Calculated properties

Compound & Symmetry & Theory & Net magnetic moment [μB per atom] \\
\hline
GdThN2 & I41/amd & r2SCAN & 0.0 \\